Calculated properties

r²SCAN ΔSCF on r²SCAN+rVV10 geometries run on pristine GaAs (110) facet, C atom (bonded to H and 2 C; one of 3 alike) of intact adsorbed pyridine, coverage = 0.74/nm2 (remark: not checked against measurements) finished: initial-state part of the C 1s shift (relative to C bonded to H and 2 C in gaseous pyridine, a mean over 3 such atoms) = 1.39 eV
r²SCAN ΔSCF on r²SCAN+rVV10 geometries run on amorphous Ta2O5 with 4.7 OH per nm², C atom (bonded to 2 O and C) of intact adsorbed acetic acid, coverage 0.79 per nm² (remark: not checked against measurements; one small patch, and a learned potential made the glass; the surface is metastable, as it has a lower form; at best metastable, as a reacted form is lower) finished: ΔBE_initial-state(C 1s) vs. C bonded to 2 O and C in AcOH(g) = 0.80 eV
r²SCAN ΔSCF on r²SCAN+rVV10 geometries run on pristine bixbyite-type Y2O3(111), C atom (in CHO2; bonded to H and 2 O) of reacted HCOOH (split into CHO2 (on Y) and H (on O)), coverage = 0.52/nm2 (remark: not checked against measurements; other products may be lower) finished: initial-state term of the C 1s core-level binding-energy shift relative to C with one H and 2 O neighbours in gaseous HCOOH = -0.06 eV
r²SCAN ΔSCF on r²SCAN+rVV10 geometries run on TiN(111), with a full layer of NH in the places of the next N, C atom (in C4H10AlO; bonded to 3 H and Al) of the adsorbed product of the step N-H* + AlMe2(OiPr) → N-AlMe(OiPr)* + CH4, coverage 1.08 per nm² (remark: not checked against measurements; an idealized termination; the product may have lower forms) finished: initial-state part of the C 1s shift (relative to C bonded to 3 H and Al in gaseous AlMe2(OiPr), after adding the adsorbate-free surface's work function) = -1.32 eV
r²SCAN ΔSCF on r²SCAN+rVV10 geometries run on (101)-oriented α-cristobalite SiO2 with a single-silanol surface concentration of 4.9 × 10¹⁴ cm⁻², C atom (in CHO2Ru; bonded to H and 2 O) of the adsorbed product of the step O-Ru(C5H5)* + HCOOH → O-Ru(O2CH)* + CpH (earlier: RuCp2 binds at O-H and loses Cp as CpH), coverage = 0.61/nm2 (remark: not checked against measurements; the product may have lower forms) finished: initial-state term of the C 1s core-level binding-energy shift relative to C with one H and 2 O neighbours in gaseous HCOOH = 0.55 eV
r²SCAN ΔSCF on r²SCAN+rVV10 geometries run on O-precovered Ru(0001) (0.25 ML, hcp sites, 2×2), C atom (bonded to 3 H and C; one of 2 alike) of intact adsorbed SiH3(NEt2), coverage = 0.99/nm2 (remark: not checked against measurements; at best metastable, as a reacted form is lower) finished: initial-state part of the C 1s shift (relative to C bonded to 3 H and C in gaseous SiH3(NEt2), after adding the adsorbate-free surface's work function) = 0.65 eV
r²SCAN ΔSCF on r²SCAN+rVV10 geometries run on fluorinated (001) surface of monoclinic HfO2 with a bridging F coverage of 7.6 nm⁻², C atom (bonded to 2 O and C) of intact adsorbed acetic acid, coverage = 0.95/nm2 (remark: not checked against measurements; one of several forms of this termination; the surface is metastable, as it has a lower form) finished: ΔBE_initial-state(C 1s) vs. C bonded to 2 O and C in AcOH(g) = 1.62 eV
r²SCAN ΔSCF on r²SCAN+rVV10 geometries run on clean α-Al2O3(0001), C atom (in C5H7O2; bonded to O and 2 C; one of 2 alike) of reacted acetylacetone (enol) (split into C5H7O2 (on Al) and H (on O)), coverage = 0.73/nm2 (remark: not checked against measurements; other products may be lower) finished: initial-state part of the C 1s shift (relative to C bonded to O and 2 C in gaseous Hacac, C-O 1.25 Å, C-C 1.43 to 1.50 Å) = 0.90 eV
r²SCAN ΔSCF on r²SCAN+rVV10 geometries run on adsorbate-free Cu(111), C atom (bonded to 3 H and C; one of 4 alike) of intact adsorbed (di-sec-butylamino)silane, coverage = 1.14/nm2 (remark: not checked against measurements) finished: initial-state part of the C 1s shift (relative to C bonded to 3 H and C in gaseous SiH3(NsBu2), a mean over 4 such atoms, after adding the adsorbate-free surface's work function) = 1.12 eV
r²SCAN ΔSCF on r²SCAN+rVV10 geometries run on bare GaN(10-10), C atom (in C3H9Si; bonded to 3 H and Si; C-Si 1.86 Å; one of 2 alike) of the adsorbed product of the step SiMe3(NMe2) → SiMe3* + NMe2*, coverage 1.01 per nm² (remark: not checked against measurements; the product may have lower forms) finished: initial-state component of the C 1s chemical shift with respect to C with one Si and 3 H neighbours in N,N-dimethyltrimethylsilylamine vapour = 0.28 eV
r²SCAN ΔSCF on r²SCAN+rVV10 geometries run on adsorbate-free Ir(111), C atom (in C6H18HfN3; bonded to 3 H and N; C-N 1.45 Å) of the adsorbed product of the step Hf(NMe2)4 → Hf(NMe2)3* + NMe2*, coverage = 0.98/nm2 (remark: not checked against measurements; the product may have lower forms) finished: initial-state part of the C 1s shift (relative to C bonded to 3 H and N in gaseous Hf(NMe2)4, a mean over 8 such atoms, after adding the adsorbate-free surface's work function) = 1.89 eV
r²SCAN ΔSCF on r²SCAN+rVV10 geometries run on bare Ge(100), with buckled dimers (p(2×2)), C atom (in C4H10AlO; bonded to H, O and 2 C) of the adsorbed product of the step AlMe2(OiPr) → AlMe(OiPr)* + Me*, coverage 0.78 per nm² (remark: not checked against measurements; the product may have lower forms) finished: initial-state part of the C 1s shift (relative to C bonded to H, O and 2 C in gaseous AlMe2(OiPr)) = 1.60 eV
r²SCAN ΔSCF on r²SCAN+rVV10 geometries run on bare r-SnO2(110) (rutile phase), C atom (in C5H7O2; bonded to O and 2 C; one of 2 alike) of reacted acetylacetone (enol) (split into C5H7O2 (on Sn) and H (on O)), coverage = 0.78/nm2 (remark: not checked against measurements; other products may be lower) finished: initial-state part of the C 1s shift (relative to C bonded to O and 2 C in gaseous Hacac, C-O 1.25 Å, C-C 1.43 to 1.50 Å) = 1.59 eV
r²SCAN ΔSCF on r²SCAN+rVV10 geometries run on adsorbate-free W(110), C atom (bonded to 3 H and C; one of 3 alike) of intact adsorbed NEt3, coverage = 0.88/nm2 (remark: not checked against measurements) finished: initial-state part of the C 1s shift (relative to C bonded to 3 H and C in gaseous NEt3, after adding the adsorbate-free surface's work function) = 1.88 eV
r²SCAN ΔSCF on r²SCAN+rVV10 geometries run on hydroxylated hexagonal La2O3(0001), with 10.0 OH per nm², C atom (in C7H11NZr; bonded to H, 2 C and Zr; one of 5 alike) of the adsorbed product of the step O-H* + O-Zr(C5H5)(NMe2)2* → (O)2Zr(C5H5)(NMe2)* + HNMe2 (earlier: ZrCp(NMe2)3 binds at O-H and loses NMe2 as HNMe2), coverage 0.83 per nm² (remark: not checked against measurements; one of several forms of this termination; the surface is metastable, as it has a lower form; the product may have lower forms) finished: initial-state part of the C 1s shift (relative to C bonded to H, 2 C and Zr in gaseous ZrCp(NMe2)3) = -0.93 eV
r²SCAN ΔSCF on r²SCAN+rVV10 geometries run on uncovered, distorted (100) face of TaN in its cubic phase, C atom (bonded to 2 H, N and C; one of 4 alike) of intact adsorbed SiH2(NEt2)2, coverage = 0.65/nm2 (remark: not checked against measurements; the thin slab distorts; the surface is metastable, as it has a lower form; the slab is probably too thin, so it may be 0.4 eV off) finished: initial-state part of the C 1s shift (relative to C bonded to 2 H, N and C in gaseous SiH2(NEt2)2, after adding the adsorbate-free surface's work function) = 0.83 eV
PBEsol ΔSCF on HSE06 geometries run on SiO2 on 4H-SiC(11-20), C atom (bonded to 3 Si at 1.78 to 1.81 Å; 2.0 Å from the defect's centre; 5.4 Å into the 4H-SiC from the interface) at a Si vacancy (charge -2; spin moment 2 μB; 3.8 Å into the 4H-SiC from the interface) in a stack (remark: atoms' shifts narrowly missed their lab check; one small model of the interface) finished: initial-state term of the C 1s XPS chemical shift, measured from the mean peak position within the 4H-SiC of the defect-free model = -1.63 eV, screening contribution to the C 1s binding-energy shift, referenced to the average peak position inside the 4H-SiC without the defect = -0.71 eV